Crystal	System	Theory	Remark	Result
tetragonal (P42/nmc) ZrO2 with Si on 12.5% of the cation sites, with the dopants filling adjacent cation planes in turn, normal to the polar phase's b axis	stress-free, Zr28Si4O64 cell	GGA-PBEsol	the same calculation in r2SCAN+rVV10 missed its lab check	tr(ε^S)/3 (static, relative) 30.2; smallest principal value of εr^S (static) 27.3; median principal value of the static relative permittivity tensor, constant strain 28.7; largest principal static relative permittivity ε^S 34.5
polar orthorhombic (Pca21) HfO2 with Yb on 6.25% of the cation sites and compensating vacancies on 1.56% of the O sites	stress-free, one quasi-random Hf30Yb2O63 cell	HSE06	-	tr(ε^S)/3 (static, relative) 20.7; clamped static relative permittivity along a (long axis) 18.3; ε22^S (static) 22.0; εc at fixed strain (static, polar axis) 21.9
tetragonal (P42/nmc) ZrO2 with In on 6.25% of the cation sites and Ta on 6.25% of the cation sites	stress-free, one quasi-random Zr28In2Ta2O64 cell	LDA	the same calculation in r2SCAN+rVV10 missed its lab check	tr(ε^S)/3 (static, relative) 49.0; smallest principal value of εr^S (static) 19.6; median principal value of the static relative permittivity tensor, constant strain 62.0; largest principal static relative permittivity ε^S 65.3
SrTiO3 (perovskite, 4 f.u. cell, 1 Nb in place of Ti, 1 N in place of O)	most stable configuration found, fully relaxed, P4 symmetry, pseudocubic a ≤ b ≤ c, clamped single-domain values at 0 K	r2SCAN+rVV10 with PBEsol's Born charges and ε∞	this method missed its lab check; a very soft mode makes the permittivity uncertain along one axis; functionals disagree on whether it's polar; the cell is polar, so this may be a frozen ferroelectric's response; omits the quantum motion that keeps real SrTiO3 non-polar	mean static relative permittivity 197; static κ along the a axis 276; b-axis static dielectric constant 276; static k value in the c direction 39.4
P21/c monoclinic phase of ZrO2 with Si dopants occupying 6.25% of cation sites	coherent with the (111) plane of the polar phase at +1% biaxial strain, in its own most stable orientation, one SQS supercell (Zr30Si2O64)	r²SCAN	not checked against measurements; the monoclinic phase is strongly distorted	tr(ε^S)/3 (static, relative) 29.9; low-frequency clamped dielectric constant normal to the film, long axis at about 55° and twofold axis at about 55° to the normal, normal within its acute angle 22.9; one third of the trace of the optical dielectric tensor 4.73; smallest principal value of εr^S (static) 18.7; median principal value of the static relative permittivity tensor, constant strain 26.6; largest principal static relative permittivity ε^S 44.4
Sc-substituted polar orthorhombic ZrO2 with Sc on 6.25% of cation sites and 1.56% of the O sites vacant to compensate it	(001) film, -2% biaxial strain, one Zr30Sc2O63 SQS	r²SCAN	not checked against measurements	tr(ε^S)/3 (static, relative) 24.0; static dielectric constant normal to the film at fixed strain 27.4; one third of the trace of the optical dielectric tensor 4.99; clamped static relative permittivity along a (long axis) 20.3; ε22^S (static) 24.3; εc at fixed strain (static, polar axis) 27.4
tetragonal (P42/nmc) HfO2 with Gd on 6.25% of the cation sites and compensating vacancies on 1.56% of the O sites	clamped to the polar phase's (111) plane at 0% biaxial strain, in its own lowest orientation, one quasi-random Hf30Gd2O63 cell	r2SCAN+rVV10	this method missed its lab check; the tetragonal cell is distorted, and is tetragonal only on average	tr(ε^S)/3 (static, relative) 33.1; static relative permittivity perpendicular to the film plane, strain held fixed, 4-fold axis inclined about 55° to the normal 29.5; smallest principal value of εr^S (static) 21.4; median principal value of the static relative permittivity tensor, constant strain 32.5; largest principal static relative permittivity ε^S 45.3
P42/nmc tetragonal Hf0.5Zr0.5O2, La on 18.8% of cation sites, compensating O vacancies on 4.69% of O sites	zero external stress, random alloy modelled by one Hf13Zr13La6O61 SQS	HSE06	the same calculation in r2SCAN+rVV10 missed its lab check; the tetragonal cell is distorted, and is tetragonal only on average; nearer to cubic than to tetragonal	tr(ε^S)/3 (static, relative) 29.0; smallest principal value of εr^S (static) 24.5; median principal value of the static relative permittivity tensor, constant strain 30.3; largest principal static relative permittivity ε^S 32.1
monoclinic (P21/c) ZrO2 with Y on 6.25% of the cation sites and compensating vacancies on 1.56% of the O sites	clamped to the polar phase's (111) plane at +2% biaxial strain, in its own lowest orientation, one quasi-random Zr30Y2O63 cell	r²SCAN	not checked against measurements	tr(ε^S)/3 (static, relative) 21.1; out-of-plane static permittivity at fixed strain, long axis about 55° and twofold axis about 55° from the film normal, with the normal inside the obtuse monoclinic angle 21.7; one third of the trace of the optical dielectric tensor 4.90; smallest principal value of εr^S (static) 18.0; median principal value of the static relative permittivity tensor, constant strain 22.4; largest principal static relative permittivity ε^S 22.9
P21/c monoclinic phase of ZrO2 with Ce dopants occupying 6.25% of cation sites	coherent with the (001) plane of the polar phase at -2% biaxial strain, in its own most stable orientation, one SQS supercell (Zr30Ce2O64)	r2SCAN+rVV10	not checked against measurements	tr(ε^S)/3 (static, relative) 19.7; static permittivity normal to the film at fixed strain, with its long axis along the film's normal and its twofold axis in the film's plane 16.9; one third of the trace of the optical dielectric tensor 5.03; smallest principal value of εr^S (static) 16.7; median principal value of the static relative permittivity tensor, constant strain 20.6; largest principal static relative permittivity ε^S 21.7
RP-type layered perovskite Sr2TiO4	film with +2% biaxial strain in the (001) plane, I4/mmm symmetry, ideal Ruddlesden-Popper frame with a ≤ b, single-domain state at constant strain and 0 K	LDA	the same calculation in r2SCAN+rVV10 missed its lab check; functionals disagree on whether it's polar	mean static relative permittivity 480; static out-of-plane permittivity 16.9; static κ along the a axis 710; b-axis static dielectric constant 710; static k value in the c direction 16.9
a (111) superlattice of perovskite SrTiO3 and SrZrO3	1 and 3 cation planes in turn, stress-free, space group P21/c, pseudocubic axes a ≤ b ≤ c, single domain at 0 K and fixed strain	r2SCAN+rVV10 with PBEsol's Born charges and ε∞	not checked against measurements; omits the quantum motion that keeps real SrTiO3 non-polar	mean static relative permittivity 51.5; out-of-plane static dielectric constant 46.4; static κ along the a axis 52.5; b-axis static dielectric constant 51.0; static k value in the c direction 51.0
Sn-doped t-HfO2 (P42/nmc, 6.25% Sn on cation sites)	zero external stress, random alloy modelled by one Hf30Sn2O64 SQS	GGA-PBEsol	the same calculation in r2SCAN+rVV10 missed its lab check; linear only in small fields; functionals disagree widely	tr(ε^S)/3 (static, relative) 89.6; smallest principal value of εr^S (static) 18.9; median principal value of the static relative permittivity tensor, constant strain 75.8; largest principal static relative permittivity ε^S 174.3
rutile TiO2 with 2 Ga for Ti and 1 O vacancy in 8 formula units	lowest arrangement found, (001) film at 0% biaxial strain, space group Cm, the ideal rutile cell's axes a ≤ b, single domain at 0 K and fixed strain	r2SCAN+rVV10 with PBEsol's Born charges and ε∞	this method missed its lab check; functionals disagree on whether it's polar; undoped rutile TiO2 comes out much too soft	mean static relative permittivity 217; static out-of-plane permittivity 55.2; static κ along the a axis 298; b-axis static dielectric constant 298; static k value in the c direction 55.2
Nd-substituted polar orthorhombic ZrO2 with Nd on 12.5% of cation sites and 3.12% of the O sites vacant to compensate it	zero external stress, random alloy modelled by one Zr28Nd4O62 SQS	GGA-PBEsol	the polar phase is strongly distorted	tr(ε^S)/3 (static, relative) 32.6; clamped static relative permittivity along a (long axis) 24.5; ε22^S (static) 33.0; εc at fixed strain (static, polar axis) 40.2
tetragonal (P42/nmc) ZrO2 with Y on 9.38% of the cation sites and V on 9.38% of the cation sites	stress-free, one quasi-random Zr26Y3V3O64 cell	LDA	the same calculation in r2SCAN+rVV10 missed its lab check	tr(ε^S)/3 (static, relative) 35.0; smallest principal value of εr^S (static) 25.6; median principal value of the static relative permittivity tensor, constant strain 35.6; largest principal static relative permittivity ε^S 43.8
tetragonal P42/nmc phase of ZrO2 with 12.5% Ge on cation sites, the dopants filling neighbouring cation planes one after another, planes normal to the polar phase's b axis	Zr28Ge4O64 periodic cell, no epitaxial constraint, relaxed lattice	r2SCAN+rVV10	this method missed its lab check	tr(ε^S)/3 (static, relative) 29.9; smallest principal value of εr^S (static) 21.7; median principal value of the static relative permittivity tensor, constant strain 33.0; largest principal static relative permittivity ε^S 34.9
P21/c monoclinic HfO2 with 12.5% Y and 6.25% Ti cation-site substitution and 3.12% compensating O-site vacancies	zero external stress, random alloy modelled by one Hf26Y4Ti2O62 SQS	r²SCAN	-	tr(ε^S)/3 (static, relative) 18.8; smallest principal value of εr^S (static) 15.1; median principal value of the static relative permittivity tensor, constant strain 19.2; largest principal static relative permittivity ε^S 22.0
polar orthorhombic (Pca21) HfO2 with 12.5% Ce on the cation sites, the dopants clustered on neighbouring sites	Hf28Ce4O64 periodic cell, no epitaxial constraint, relaxed lattice	LDA	-	tr(ε^S)/3 (static, relative) 23.9; clamped static relative permittivity along a (long axis) 21.1; ε22^S (static) 25.9; εc at fixed strain (static, polar axis) 24.8
Hf0.5Zr0.5O2 in the polar orthorhombic Pca2_1 structure with Gd replacing 6.25% and Ce replacing 3.12% of the cations, charge-balanced by vacancies on 1.56% of the O sites	zero external stress, random alloy modelled by one Zr15Hf14Gd2CeO63 SQS	LDA	-	tr(ε^S)/3 (static, relative) 24.1; clamped static relative permittivity along a (long axis) 20.9; ε22^S (static) 25.4; εc at fixed strain (static, polar axis) 25.9
monoclinic (P21/c) ZrO2 with Y on 12.5% of the cation sites and compensating vacancies on 3.12% of the O sites, with the dopants filling adjacent cation planes in turn, normal to the polar phase's c axis	stress-free, Zr28Y4O62 cell	r²SCAN	-	tr(ε^S)/3 (static, relative) 19.3; one third of the trace of the optical dielectric tensor 4.66; smallest principal value of εr^S (static) 16.3; median principal value of the static relative permittivity tensor, constant strain 20.0; largest principal static relative permittivity ε^S 21.5
polar orthorhombic (Pca21) HfO2 with Y on 6.25% of the cation sites and compensating vacancies on 1.56% of the O sites	(111) film at -3% biaxial strain, one quasi-random Hf30Y2O63 cell	LDA	not checked against measurements	tr(ε^S)/3 (static, relative) 20.8; static dielectric constant normal to the film at fixed strain 21.7; one third of the trace of the optical dielectric tensor 5.11; clamped static relative permittivity along a (long axis) 18.0; ε22^S (static) 21.7; εc at fixed strain (static, polar axis) 22.6
monoclinic P21/c HfO2 co-doped with Y (6.25%) and Nb (6.25%) on the cation sublattice	zero external stress, random alloy modelled by one Hf28Y2Nb2O64 SQS	LDA	-	tr(ε^S)/3 (static, relative) 18.3; smallest principal value of εr^S (static) 14.8; median principal value of the static relative permittivity tensor, constant strain 19.1; largest principal static relative permittivity ε^S 21.1
P21/c monoclinic phase of Hf0.5Zr0.5O2 with Si dopants occupying 6.25% of cation sites	coherent with the (111) plane of the polar phase at -2% biaxial strain, in its own most stable orientation, one SQS supercell (Hf15Zr15Si2O64)	LDA	not checked against measurements; the monoclinic phase is strongly distorted	tr(ε^S)/3 (static, relative) 23.1; low-frequency clamped dielectric constant normal to the film, long axis at about 55° and twofold axis at about 55° to the normal, normal within its acute angle 20.1; one third of the trace of the optical dielectric tensor 5.06; smallest principal value of εr^S (static) 16.4; median principal value of the static relative permittivity tensor, constant strain 21.4; largest principal static relative permittivity ε^S 31.4
Ca-substituted polar orthorhombic Hf0.5Zr0.5O2 with Ca on 3.12% of cation sites and 1.56% of the O sites vacant to compensate it	(111) film, +2% biaxial strain, one Zr16Hf15CaO63 SQS	r²SCAN	not checked against measurements	tr(ε^S)/3 (static, relative) 26.7; static dielectric constant normal to the film at fixed strain 25.5; one third of the trace of the optical dielectric tensor 4.80; clamped static relative permittivity along a (long axis) 21.8; ε22^S (static) 28.5; εc at fixed strain (static, polar axis) 29.6
ZrO2 in the tetragonal P42/nmc structure with Ta replacing 6.25% of the cations and N replacing 3.12% of the anions	zero external stress, random alloy modelled by one Zr30Ta2O62N2 SQS	HSE06	the same calculation in r2SCAN+rVV10 missed its lab check	tr(ε^S)/3 (static, relative) 49.1; smallest principal value of εr^S (static) 19.4; median principal value of the static relative permittivity tensor, constant strain 60.8; largest principal static relative permittivity ε^S 67.1
monoclinic P21/c HfO2 co-doped with Gd (6.25%) and Ta (6.25%) on the cation sublattice	zero external stress, random alloy modelled by one Hf28Gd2Ta2O64 SQS	GGA-PBEsol	-	tr(ε^S)/3 (static, relative) 19.0; smallest principal value of εr^S (static) 15.4; median principal value of the static relative permittivity tensor, constant strain 19.8; largest principal static relative permittivity ε^S 21.8
rutile cell of 8 TiO2 formula units with 2 Ti replaced with Al and 1 O atom removed	lowest-energy config. found, (101) film strained to match SnO2, s.g. P1, ideal rutile axes, monodomain, 0 K, const. strain	LDA	the same calculation in r2SCAN+rVV10 missed its lab check; the cell is polar, so this may be a frozen ferroelectric's response; undoped rutile TiO2 comes out much too soft	mean static relative permittivity 64.4; static out-of-plane permittivity 75.6; static κ along the a axis 35.7; b-axis static dielectric constant 39.0; static k value in the c direction 118
P21/c monoclinic phase of ZrO2 with C dopants occupying 3.12% of cation sites	zero external stress, random alloy modelled by one Zr31CO64 SQS	HSE06	-	tr(ε^S)/3 (static, relative) 18.6; smallest principal value of εr^S (static) 16.2; median principal value of the static relative permittivity tensor, constant strain 19.3; largest principal static relative permittivity ε^S 20.3
Dy-substituted m-phase ZrO2 (P21/c) with a Dy cation fraction of 12.5% and a compensating O-vacancy fraction of 3.12%	zero external stress, random alloy modelled by one Zr28Dy4O62 SQS	r2SCAN+rVV10	-	tr(ε^S)/3 (static, relative) 19.4; smallest principal value of εr^S (static) 16.6; median principal value of the static relative permittivity tensor, constant strain 20.0; largest principal static relative permittivity ε^S 21.6
tetragonal HfO2 in P42/nmc with Mo at 12.5% of the cation sites and cation vacancies at 6.25% of the cation sites for charge neutrality	zero external stress, random alloy modelled by one Hf26Mo4O64 SQS	r²SCAN	the same calculation in r2SCAN+rVV10 missed its lab check; the tetragonal cell is distorted, and is tetragonal only on average	tr(ε^S)/3 (static, relative) 32.5; smallest principal value of εr^S (static) 18.9; median principal value of the static relative permittivity tensor, constant strain 33.7; largest principal static relative permittivity ε^S 44.8
Ba-substituted m-phase ZrO2 (P21/c) with a Ba cation fraction of 6.25% and a compensating O-vacancy fraction of 3.12%	coherent with the (001) plane of the polar phase at +2% biaxial strain, in its own most stable orientation, one SQS supercell (Zr30Ba2O62)	r²SCAN	not checked against measurements	tr(ε^S)/3 (static, relative) 20.6; clamped static ε⊥ with the long axis and the twofold axis in-plane 22.6; one third of the trace of the optical dielectric tensor 4.77; smallest principal value of εr^S (static) 17.8; median principal value of the static relative permittivity tensor, constant strain 21.3; largest principal static relative permittivity ε^S 22.8